Calculated properties

[r²SCAN] Rb5Np2F12 (C2/m): abs(m_spin) on Np (SOC) = 2.90 μB, net spin moment μS from a spin-orbit calculation = 6.74 μB per formula unit
[r2SCAN+U] tetragonal Sr2FeSbO6 (I4/m): abs(m_spin) on Fe (SOC) = 4.01 μB